{"compound": "intermetallic Fe3In2", "space_group": "R-3m, no. 166", "method": "PBEsol+DMFT", "calculated VBM–CBM gap [eV]": 0.00}
{"compound": "AuIn", "space_group": "Pnma", "method": "r2SCAN meta-GGA", "near-Fermi-level density of states (DOS, window half-width ≈ 0.2 eV) [states/eV per atom]": 0.267}